Calculated properties

F⁻ attack on SiH(SiH3)(OH)–H (molecular model of silicon) in water with rupture of the Si–H bond (3 additional explicit water molecules, 1 M etchant, associative mechanism) was studied in DLPNO-CCSD(T)/CBS//B3LYP-D4 plus ωB97M-V/SMD solvation (remark: this method missed its lab check), where its free energy of the pre-reaction complex with respect to the isolated reactants at 25 °C equals 24.1 kJ mol⁻¹, its Gibbs energy of the addition intermediate at 25 °C measured from the isolated reactants equals 37.8 kJ mol⁻¹, its Gibbs free energy of TS2 (Si–H cleavage and 2 H transfers) relative to the separated reactants at 25 °C equals 93.5 kJ mol⁻¹ and its free energy of the product complex with respect to the isolated reactants at 25 °C equals -45.1 kJ mol⁻¹.

Within ωB97M-V/SMD//B3LYP-D4, H3O⁺-assisted hydrolysis of In(NH2)2(NH3)–NHIn(NH2)2(NH3) (a cluster mimicking InN) at the In–N bond in water (with 3 extra water molecules treated explicitly, 1 mol L⁻¹ etchant, via hydrolysis) (remark: this method missed its lab check; includes the metal's uptake of water; the metal may hold too few waters; forms with a further bridge, which can be much lower, were left out) is found to have a free energy of the pre-reaction complex with respect to the isolated reactants at 25 °C of -347.2 kJ mol⁻¹, a G(TS) − ΣG(isolated reactants) for In–N bond cleavage at 25 °C of -269.3 kJ mol⁻¹ and a free energy of the product complex with respect to the isolated reactants at 25 °C of -304.0 kJ mol⁻¹.

the aqueous cleavage of the Ge-O bond of GeH(GeH3)2-OH (a cluster model of germanium) by acid hydrolysis with H3O⁺ (3 additional explicit water molecules, 1 M etchant, associative mechanism) was studied in LC-ωPBE-D3(BJ)/SMD//B3LYP-D4 (remark: this method missed its lab check), where its free energy of the pre-reaction complex with respect to the isolated reactants at 25 °C equals 16.9 kJ mol⁻¹, its Gibbs energy of the addition intermediate at 25 °C measured from the isolated reactants equals 20.9 kJ mol⁻¹ and its free energy of the product complex with respect to the isolated reactants at 25 °C equals 18.3 kJ mol⁻¹.

Within PBE0-D3(BJ)/SMD//B3LYP-D4, the aqueous cleavage of the Si-C bond of Si(OH)F2-CH2SiH3 (a cluster model of SiC or SiCO) by water (helped by NH3) (3 additional explicit water molecules, 1 M etchant, associative mechanism) (remark: this method missed its lab check) is found to have a free energy of the pre-reaction complex with respect to the isolated reactants at 25 °C of -8.2 kJ mol⁻¹, a ΔG‡(TS1) vs. separated reactants (Si–O formation + H transfer, 25 °C) of 41.2 kJ mol⁻¹, a Gibbs energy of the addition intermediate at 25 °C measured from the isolated reactants of -4.4 kJ mol⁻¹, a Gibbs free energy of TS2 (Si–C bond cleavage with H transfer) relative to the separated reactants at 25 °C of 124.1 kJ mol⁻¹ and a free energy of the product complex with respect to the isolated reactants at 25 °C of -84.3 kJ mol⁻¹.

H3O⁺-assisted hydrolysis of Si(GeH3)3–OH (a cluster mimicking SiGe) at the Si–O bond in water (3 additional explicit water molecules, 1 M etchant, associative mechanism) was studied in LC-ωPBE-D3(BJ)/SMD//B3LYP-D4 (remark: this method missed its lab check; probably too high, as the hydronium must stay beside the bond), where its free energy of the pre-reaction complex with respect to the isolated reactants at 25 °C equals 31.2 kJ mol⁻¹, its Gibbs energy of the addition intermediate at 25 °C measured from the isolated reactants equals 62.2 kJ mol⁻¹ and its free energy of the product complex with respect to the isolated reactants at 25 °C equals 26.0 kJ mol⁻¹.

Within ωB97M-V/C-PCM//B3LYP-D4, the aqueous cleavage of the Si-H bond of SiH-H on an edge of a ten-atom cage cut from silicon and capped with H, as on a (100) face (a cluster model of silicon) by water (helped by H3PO4) (3 additional explicit water molecules, 1 M etchant, direct pathway without adduct formation) (remark: this method missed its lab check) is found to have a free energy of the pre-reaction complex with respect to the isolated reactants at 25 °C of 37.4 kJ mol⁻¹, a Gibbs energy of the activated complex minus that of the isolated reactants at 25 °C (Si–O formation and Si–H rupture with 4-fold hydrogen transfer) of 154.6 kJ mol⁻¹ and a free energy of the product complex with respect to the isolated reactants at 25 °C of -13.0 kJ mol⁻¹.

Within ωB97M-V/SMD//B3LYP-D4, the aqueous cleavage of the Si-Si bond of SiHF-Si on an edge of a ten-atom cage cut from silicon and capped with H, as on a (100) face (a cluster model of silicon) by acid hydrolysis with H3O⁺ (3 additional explicit water molecules, 1 M etchant, associative mechanism) (remark: this method missed its lab check; probably too high, as the hydronium must stay beside the bond) is found to have a free energy of the pre-reaction complex with respect to the isolated reactants at 25 °C of 36.4 kJ mol⁻¹, a first transition-state Gibbs energy referenced to infinitely separated reactants (silicon–oxygen bond formation and 2 hydrogen transfers, 25 °C) of 129.7 kJ mol⁻¹, a Gibbs energy of the addition intermediate at 25 °C measured from the isolated reactants of 122.4 kJ mol⁻¹, a relative Gibbs energy of TS2 at 25 °C (Si-Si bond cleavage and 2 H transfers, separated reactants = 0) of 147.3 kJ mol⁻¹ and a free energy of the product complex with respect to the isolated reactants at 25 °C of -33.0 kJ mol⁻¹.

the aqueous cleavage of the Si-O bond of Si(CH2Cl)(CH3)2-OSiH3 (a cluster model of a silylated oxide or low-k film) by water (helped by H3PO4) (3 further explicit waters, etchant at 1 mol/L, direct path with no adduct) was studied in ωB97M-V/SMD//B3LYP-D4 (remark: this method missed its lab check), where its free energy of the pre-reaction complex with respect to the isolated reactants at 25 °C equals 23.6 kJ mol⁻¹, its free energy of activation (ΔG‡) measured from the separate reactants for replacing one Si-O bond by a new Si-O bond with 4 hydrogen transfers at 25 °C equals 103.6 kJ mol⁻¹ and its free energy of the product complex with respect to the isolated reactants at 25 °C equals 36.9 kJ mol⁻¹.

the aqueous cleavage of the Ti-N bond of Ti(OOH)(OH)2-NHTi(OH)3 (a cluster model of titanium nitride in peroxide) by water (hydrolysis in pure water, 3 additional explicit water molecules) was studied in PBE0-D3(BJ)/SMD//B3LYP-D4 (remark: this method missed its lab check; includes the metal's uptake of water; the metal may hold too few waters; forms with a further bridge, which can be much lower, were left out), where its free energy of the pre-reaction complex with respect to the isolated reactants at 25 °C equals 0.7 kJ mol⁻¹ and its TS Gibbs energy relative to the separated reactants at 25 °C (Ti-N breaks, H transfers) equals 16.4 kJ mol⁻¹.

Within ωB97M-V/C-PCM//B3LYP-D4, the aqueous reaction of water with the InAs model cluster In(OH)2(H2O)-AsH2 that breaks the In–As bond (hydrolysis in pure water, 2 additional explicit water molecules) (remark: this method missed its lab check; includes the metal's uptake of water; the metal may hold too few waters) is found to have a free energy of the pre-reaction complex with respect to the isolated reactants at 25 °C of -16.8 kJ mol⁻¹, a ΔG_TS1 relative to infinitely separated reactants (transfer of 3 H), 25 °C of 106.4 kJ mol⁻¹, a free energy of the intermediate with respect to the isolated reactants at 25 °C (bond unbroken, no new group on the metal center except water) of 49.5 kJ mol⁻¹, a G_rel(TS2) at 25 °C (In–As bond rupture, isolated reactants = 0) of 46.5 kJ mol⁻¹ and a free energy of the product complex with respect to the isolated reactants at 25 °C of 50.2 kJ mol⁻¹.

the aqueous cleavage of the Hf-O bond of Hf(OH)3-OAl(OH)2(H2O) (a cluster model of doped or mixed HfO2) by HCl (3 further explicit waters, etchant at 1 mol/L, its parts already together, direct path with no adduct) was studied in r²SCAN-D4/SMD//B3LYP-D4 (remark: this method missed its lab check; includes the metal's uptake of water; the metal may hold too few waters; forms with a further bridge, which can be much lower, were left out), where its free energy of the pre-reaction complex with respect to the isolated reactants at 25 °C equals -94.3 kJ mol⁻¹, its ΔG(separated reactants → TS, 25 °C) for concerted Hf–Cl formation and Hf–O cleavage equals -47.2 kJ mol⁻¹ and its free energy of the product complex with respect to the isolated reactants at 25 °C equals -92.9 kJ mol⁻¹.

the aqueous oxidation of the Si-P bond of SiH2(OH)-PH2 (a cluster model of phosphorus-doped silicon) by H2O2 with HF (extra explicit H2O: 3, etchant: 1 M and preassociated, oxidation: multistep) was studied in DLPNO-CCSD(T)/CBS//B3LYP-D4 plus ωB97M-V/SMD solvation (remark: this method missed its lab check), where its free energy of the pre-reaction complex with respect to the isolated reactants at 25 °C equals 23.9 kJ mol⁻¹, its first transition-state Gibbs energy referenced to infinitely separated reactants (silicon–oxygen bond formation and 2 hydrogen transfers, 25 °C) equals 56.4 kJ mol⁻¹, its Gibbs energy of the addition intermediate at 25 °C measured from the isolated reactants equals 46.4 kJ mol⁻¹, its relative Gibbs energy of transition state 2 (separated reactants = 0), P–O formation with Si–P and O–O cleavage and 3 H transfers, 25 °C equals 85.4 kJ mol⁻¹ and its free energy of the product complex with respect to the isolated reactants at 25 °C equals -434.2 kJ mol⁻¹.

Within ωB97M-V/SMD//B3LYP-D4, the aqueous cleavage of the Si-Si bond of SiH2(SiH3)-SiH3 (a cluster model of silicon) by F⁻ (6 further explicit waters, etchant at 1 mol/L, associative path) (remark: this method missed its lab check) is found to have a free energy of the pre-reaction complex with respect to the isolated reactants at 25 °C of 24.4 kJ mol⁻¹, a Gibbs energy of activation Δ‡G for TS1 measured from the isolated reactants (formation of the Si-F bond, 25 °C) of 57.9 kJ mol⁻¹, a relative Gibbs energy of intermediate 1 (adduct, 25 °C, separated reactants = 0) of 48.4 kJ mol⁻¹, a relative Gibbs energy ΔG of INT2 (bond cleaved, incoming group bound to the central atom, 25 °C, separated reactants as zero) of 85.9 kJ mol⁻¹, a Gibbs energy at 25 °C of the third reaction intermediate (bond broken, new group bonded to the center) minus that of the separated reactants of 82.4 kJ mol⁻¹ and a G(TS4) − G(separated reactants) at 25 °C (TS4 involving 2 H transfers) of 100.3 kJ mol⁻¹.

aqueous-phase Si–H hydrolysis by H2O in the Si(SiH3)3-H cluster model of Si (microsolvated by 2 additional waters, in pure water, direct adduct-free channel) was studied in DLPNO-CCSD(T)/CBS//B3LYP-D4 plus ωB97M-V/SMD solvation (remark: this method missed its lab check), where its free energy of the pre-reaction complex with respect to the isolated reactants at 25 °C equals 27.8 kJ mol⁻¹, its Gibbs energy of the activated complex minus that of the isolated reactants at 25 °C (Si–O formation and Si–H rupture with 3-fold hydrogen transfer) equals 172.8 kJ mol⁻¹ and its free energy of the product complex with respect to the isolated reactants at 25 °C equals -14.8 kJ mol⁻¹.

Si–O scission by 2 HF(aq) in the Si(OSiH3)3-OSiH3 cluster representing SiO2 (3 extra explicit H2O, [preassociated etchant] = 1 M, associative mechanism) was studied in LC-ωPBE-D3(BJ)/SMD//B3LYP-D4 (remark: this method missed its lab check), where its free energy of the pre-reaction complex with respect to the isolated reactants at 25 °C equals 36.1 kJ mol⁻¹, its ΔG‡(TS1) vs. separated reactants (Si–F formation + H transfer, 25 °C) equals 71.2 kJ mol⁻¹, its relative Gibbs energy of intermediate 1 (adduct, 25 °C, separated reactants = 0) equals 65.8 kJ mol⁻¹, its Gibbs free energy of the second intermediate (adduct) relative to the separated reactants at 25 °C equals 55.6 kJ mol⁻¹, its Gibbs free energy change for forming the third intermediate (adduct) from the isolated reactants at 25 °C equals 57.9 kJ mol⁻¹ and its G_rel of the 3rd TS (Si-O bond-breaking step, T = 25 °C, zero at isolated reactants) equals 60.6 kJ mol⁻¹.

Within ωB97M-V/C-PCM//B3LYP-D4, the cleavage of the Si–Ge bond by aqueous OH⁻ in the SiH2(GeH3)-GeH3 cluster model of SiGe (6 additional explicit water molecules, 1 M etchant, associative mechanism) (remark: this method missed its lab check) is found to have a free energy of the pre-reaction complex with respect to the isolated reactants at 25 °C of 44.4 kJ mol⁻¹, a Gibbs energy of activation Δ‡G for TS1 measured from the isolated reactants (formation of the Si-O bond, 25 °C) of 49.0 kJ mol⁻¹, a relative Gibbs energy of intermediate 1 (adduct, 25 °C, separated reactants = 0) of 19.2 kJ mol⁻¹, a G_rel(TS2) at 25 °C (Si–Ge bond rupture, isolated reactants = 0) of 49.4 kJ mol⁻¹, a relative Gibbs energy ΔG of INT2 (bond cleaved, incoming group bound to the central atom, 25 °C, separated reactants as zero) of 9.9 kJ mol⁻¹ and a TS3 free energy referenced to the free reactants (H transfer, 25 °C) of 19.2 kJ mol⁻¹.

Within ωB97M-V/C-PCM//B3LYP-D4, the aqueous-phase reaction of two molecules of HF with the low-k SiCOH model cluster Si(OSiH3)(CH3)2–OSiH3 that breaks the Si–O bond (explicit solvation by 3 extra waters, 1 molar etchant in preassociated form, direct channel, not via an adduct) (remark: this method missed its lab check) is found to have a free energy of the pre-reaction complex with respect to the isolated reactants at 25 °C of 36.5 kJ mol⁻¹, a ΔG‡ relative to separated reactants (Si–F forming, Si–O breaking, 5 H transfers, 25 °C) of 88.9 kJ mol⁻¹ and a free energy of the product complex with respect to the isolated reactants at 25 °C of 27.1 kJ mol⁻¹.

the Si-H bond of Si(SiH3)F2-H, a cluster model of Si, cleaved in water by HF with H3O⁺ (3 extra explicit H2O, [preassociated etchant] = 1 M, associative mechanism) was studied in DLPNO-CCSD(T)/CBS//B3LYP-D4 plus ωB97M-V/SMD solvation (remark: this method missed its lab check), where its free energy of the pre-reaction complex with respect to the isolated reactants at 25 °C equals 34.5 kJ mol⁻¹, its Gibbs energy of the addition intermediate at 25 °C measured from the isolated reactants equals 44.1 kJ mol⁻¹, its free energy of the Si–H cleavage/H-transfer transition state TS2 at 25 °C relative to the reactants at infinite separation equals 73.6 kJ mol⁻¹ and its free energy of the product complex with respect to the isolated reactants at 25 °C equals -85.2 kJ mol⁻¹.

Within LC-ωPBE-D3(BJ)/SMD//B3LYP-D4, the cleavage of the Si-C bond of SiF3-C2H5 by water in aqueous solution, with SiF3-C2H5 as a cluster model of a low-k film as made or after a plasma (+3 explicit H2O, pure H2O, associative) (remark: this method missed its lab check) is found to have a free energy of the pre-reaction complex with respect to the isolated reactants at 25 °C of 24.3 kJ mol⁻¹, a Gibbs energy of the addition intermediate at 25 °C measured from the isolated reactants of 33.4 kJ mol⁻¹, a ΔG(25 °C) for separated reactants → TS2 (2 H transfers accompanying Si–C cleavage) of 145.1 kJ mol⁻¹ and a free energy of the product complex with respect to the isolated reactants at 25 °C of -63.4 kJ mol⁻¹.

Within LC-ωPBE-D3(BJ)/SMD//B3LYP-D4, the TiF3-NHTi(OH)3 + HF/H3O⁺ reaction (aq, Ti–N cleavage, cluster model of oxidized Ti nitride surface) (3 additional explicit water molecules, 1 M preassociated etchant, incoming ligand binds to the metal first) (remark: this method missed its lab check; includes the metal's uptake of water; the metal may hold too few waters; forms with a further bridge, which can be much lower, were left out) is found to have a free energy of the pre-reaction complex with respect to the isolated reactants at 25 °C of -91.8 kJ mol⁻¹, a Gibbs energy of activation Δ‡G for TS1 measured from the isolated reactants (formation of the Ti-F bond, 25 °C) of -74.5 kJ mol⁻¹, a ΔG for forming the first intermediate, with the bond unbroken and a new non-water ligand on the metal, from the separate reactants at 25 °C of -80.2 kJ mol⁻¹, a relative free energy of the bond-intact second intermediate bearing a new non-aqua ligand on the metal (25 °C, sum of isolated reactants set to zero) of -131.0 kJ mol⁻¹, a ΔG‡ for Ti-N cleavage with H transfer via TS3 measured from the separated reactants at 25 °C of -81.3 kJ mol⁻¹ and a free energy of the product complex with respect to the isolated reactants at 25 °C of -202.7 kJ mol⁻¹.

Within PBE0-D3(BJ)/SMD//B3LYP-D4, the reaction in which H2O2 in water oxidizes the silicon–germanium bond of the SiGe model cluster Si(GeH3)(OH)2-GeH3 (4 additional explicit water molecules, 1 M etchant, stepwise oxidation) (remark: this method missed its lab check) is found to have a free energy of the pre-reaction complex with respect to the isolated reactants at 25 °C of 8.2 kJ mol⁻¹, a ΔG‡(TS1) vs. separated reactants (Si–O formation + H transfer, 25 °C) of 64.1 kJ mol⁻¹, a Gibbs energy of the addition intermediate at 25 °C measured from the isolated reactants of 60.0 kJ mol⁻¹, a relative Gibbs energy of transition state 2 (separated reactants = 0), Ge–O formation with Si–Ge and O–O cleavage and 2 H transfers, 25 °C of 64.8 kJ mol⁻¹ and a free energy of the product complex with respect to the isolated reactants at 25 °C of -439.2 kJ mol⁻¹.

Within r²SCAN-D4/SMD//B3LYP-D4, the cleavage of the Cd–S bond by aqueous OH⁻ in the Cd(OH)(H2O)2-SH cluster model of CdS (with 3 extra water molecules treated explicitly, 1 mol L⁻¹ etchant, via hydrolysis) (remark: this method missed its lab check; includes the metal's uptake of water; the metal may hold too few waters) is found to have a free energy of the pre-reaction complex with respect to the isolated reactants at 25 °C of -26.1 kJ mol⁻¹, a ΔG(separated reactants → TS, 25 °C) for concerted Cd–O formation and Cd–S cleavage of 35.5 kJ mol⁻¹ and a free energy of the product complex with respect to the isolated reactants at 25 °C of 30.7 kJ mol⁻¹.

Mo–O bond cleavage in MoO2(OH)-OMoO2OH (a cluster model of MoO3) by F⁻ in aqueous solution (with 6 extra explicit water molecules and 1 M etchant, route where the new group first attaches to the metal) was studied in ωB97M-V/C-PCM//B3LYP-D4 (remark: this method missed its lab check; includes the metal's uptake of water; the metal may hold too few waters; forms with a further bridge, which can be much lower, were left out), where its free energy of the pre-reaction complex with respect to the isolated reactants at 25 °C equals -71.1 kJ mol⁻¹, its ΔG‡(TS1) vs. separated reactants (Mo–F formation + H transfer, 25 °C) equals -36.8 kJ mol⁻¹, its relative Gibbs energy ΔG of the intermediate (bond uncleaved, incoming non-water group bound to the metal, 25 °C, separated reactants as zero) equals -98.2 kJ mol⁻¹ and its free energy of the product complex with respect to the isolated reactants at 25 °C equals -63.9 kJ mol⁻¹.

Within PBE0-D3(BJ)/SMD//B3LYP-D4, the HfF3-NH2 + HF/H3O⁺ reaction (aq, Hf–N cleavage, cluster model of oxidized Hf nitride surface) (3 additional explicit water molecules, 1 M preassociated etchant, incoming ligand binds to the metal first) (remark: this method missed its lab check; includes the metal's uptake of water; the metal may hold too few waters) is found to have a free energy of the pre-reaction complex with respect to the isolated reactants at 25 °C of -149.9 kJ mol⁻¹, a ΔG‡(TS1) vs. separated reactants (Hf–F formation + H transfer, 25 °C) of -124.1 kJ mol⁻¹, a relative Gibbs energy ΔG of the intermediate (bond uncleaved, incoming non-water group bound to the metal, 25 °C, separated reactants as zero) of -174.9 kJ mol⁻¹, a relative Gibbs energy of TS2 at 25 °C (Hf-N cleavage and 2 H transfers, separated reactants set to zero) of -120.8 kJ mol⁻¹ and a free energy of the product complex with respect to the isolated reactants at 25 °C of -221.1 kJ mol⁻¹.

Within PBE0-D3(BJ)/SMD//B3LYP-D4, the oxidation of SiH-H at its Si-H bond, on an edge of an H-capped ten-atom cage cluster of silicon mimicking the (100) face, by H2O2 with HCl in aqueous solution (3 more explicit waters, c(etchant) = 1 mol/L, etchant preassembled, oxidation in one step) (remark: this method missed its lab check) is found to have a free energy of the pre-reaction complex with respect to the isolated reactants at 25 °C of 30.5 kJ mol⁻¹, a Gibbs free energy of activation from the separated reactants, Si–O and H–O forming, Si–H and O–O breaking, H transferred, T = 25 °C of 115.3 kJ mol⁻¹ and a free energy of the product complex with respect to the isolated reactants at 25 °C of -397.9 kJ mol⁻¹.

Within ωB97M-V/C-PCM//B3LYP-D4, the aqueous cleavage of the Y-O bond of Y(OH)2(H2O)-OSi(OH)3 (a cluster model of a silicate of Y) by HF with H3O⁺ (3 further explicit waters, etchant at 1 mol/L, its parts already together, a path on which the metal first binds the new group) (remark: this method missed its lab check; includes the metal's uptake of water; the metal may hold too few waters; forms with a further bridge, which can be much lower, were left out) is found to have a free energy of the pre-reaction complex with respect to the isolated reactants at 25 °C of -215.8 kJ mol⁻¹, a Gibbs energy of activation Δ‡G for TS1 measured from the isolated reactants (formation of the Y-F bond, 25 °C) of -185.2 kJ mol⁻¹, a relative Gibbs energy ΔG of the intermediate (bond uncleaved, incoming non-water group bound to the metal, 25 °C, separated reactants as zero) of -229.8 kJ mol⁻¹, a G_rel(TS2) at 25 °C (Y–O bond rupture, isolated reactants = 0) of -188.3 kJ mol⁻¹ and a free energy of the product complex with respect to the isolated reactants at 25 °C of -203.3 kJ mol⁻¹.

Within LC-ωPBE-D3(BJ)/SMD//B3LYP-D4, the aqueous cleavage of the Si-O bond of Si(OH)3-OH by water (helped by F⁻) (3 additional explicit water molecules, 1 M etchant, associative mechanism) (remark: this method missed its lab check) is found to have a free energy of the pre-reaction complex with respect to the isolated reactants at 25 °C of 9.4 kJ mol⁻¹, a first transition-state Gibbs energy referenced to infinitely separated reactants (silicon–oxygen bond formation and 2 hydrogen transfers, 25 °C) of 82.0 kJ mol⁻¹, a relative Gibbs energy of intermediate 1 (adduct, 25 °C, separated reactants = 0) of 62.7 kJ mol⁻¹, a Gibbs free energy of TS2 (2 H transfers) relative to the separated reactants at 25 °C of 74.0 kJ mol⁻¹, a Gibbs free energy of the second intermediate (adduct) relative to the separated reactants at 25 °C of 61.8 kJ mol⁻¹ and a G_rel of the 3rd TS (Si-O bond-breaking step, T = 25 °C, zero at isolated reactants) of 68.9 kJ mol⁻¹.

HF/H3O⁺ attack on the Si-N bond of SiF2-NH in the cyclic Si3N4 model cluster SiF2NH(SiH2NH) in aqueous solution (3 extra explicit H2O, [preassociated etchant] = 1 M, associative mechanism) was studied in ωB97M-V/C-PCM//B3LYP-D4 (remark: this method missed its lab check), where its free energy of the pre-reaction complex with respect to the isolated reactants at 25 °C equals 20.1 kJ mol⁻¹, its relative Gibbs energy of intermediate 1 (adduct, 25 °C, separated reactants = 0) equals -80.1 kJ mol⁻¹, its Gibbs free energy of the second intermediate (adduct) relative to the separated reactants at 25 °C equals -78.1 kJ mol⁻¹ and its free energy of the product complex with respect to the isolated reactants at 25 °C equals -141.9 kJ mol⁻¹.